According to r2SCAN meta-GGA, TiV3C4 (Pm-3m) has a shear modulus G of 221 GPa and an elastic modulus of 534 GPa. At the r2SCAN meta-GGA level, Ba3SrTa2O9 (P321) shows a shear modulus G of 49 GPa and an elastic modulus of 128 GPa. According to GGA-PBE, Al3VO6 (R-3) has a shear modulus G of 132 GPa and an elastic modulus of 331 GPa. According to r²SCAN+rVV10, RaBaPb (Pnma) has a shear modulus G of 9.8 GPa and an elastic modulus of 25.1 GPa. At the GGA-PBE level, Ti3Ta2Al15 (I4/mmm) shows a shear modulus G of 95 GPa and an elastic modulus of 225 GPa. At the r2SCAN meta-GGA level, TaZnAl (Imma) shows a shear modulus G of 128 GPa and an elastic modulus of 306 GPa. At the r2SCAN meta-GGA level, GdRhSi (Pnma) shows a shear modulus G of 57.5 GPa and an elastic modulus of 149 GPa. According to r²SCAN+U, K2Co2O5 (Cmce) has a shear modulus G of 15 GPa and an elastic modulus of 39 GPa. According to r²SCAN+rVV10, Tl3ZnCl5 (Fm-3m) has a shear modulus G of 5 GPa and an elastic modulus of 15 GPa. According to r²SCAN+rVV10, PbSnS3 (Pnma) has a shear modulus G of 23 GPa and an elastic modulus of 57 GPa. According to GGA-PBE, Ce3Co5Ni (Imma) has a shear modulus G of 39 GPa and an elastic modulus of 107 GPa. At the r²SCAN+U level, NiAlCrO4 (P2/c) shows a shear modulus G of 103 GPa and an elastic modulus of 267 GPa.